Computed values

Br4 Nb1 O2 Ta1 (P1)
functional: r2SCAN+D4
calculated energy gap: 1.1 eV